Simulation summary

Q: What does HISS give for O vacancy with added H near the amorphous SiO₂/amorphous InGaZnO₄ interface (model 2) (6.6 Å into the amorphous InGaZnO4 from interface 1) (remark: one site in one model; one charge is only metastable; the glass itself may hold the carrier; the passivant doesn't stay bonded at the defect; the defect moves or rebonds away from this site; an unsure charge correction; its depth differs with its charge; the same calculation in HSE06 missed its lab check)?
A: The thermodynamic charge-state transition energy (+3/+1) measured from the valence band top of amorphous InGaZnO₄ is 4.16 eV.

Task: estimate the TASK result for C_O-H complex near the a-Al₂O₃/a-InGaZnO₄ interface (6.3 Å into the amorphous InGaZnO4 from interface 2) (remark: one site in one model; a metastable level in HSE06; the passivant doesn't stay bonded at the defect; includes a wider rearrangement of the stack; the same calculation in HSE06 missed its lab check).
Answer: thermodynamic charge-state transition energy (+4/+3) measured from the valence band top of amorphous InGaZnO₄ 1.14 eV

Task: estimate the r²SCAN result for C_O-H complex near the a-HfO₂/a-InGaZnO₄ interface (0.9 Å into the amorphous InGaZnO4 from interface 1) (remark: one site in one model; a metastable level in HSE06; the glass itself may hold the carrier; includes a wider rearrangement of the stack; an unsure charge correction; the same calculation in HSE06 missed its lab check).
Answer: thermodynamic charge-state transition energy (+4/+3) measured from the valence band top of amorphous InGaZnO₄ 1.32 eV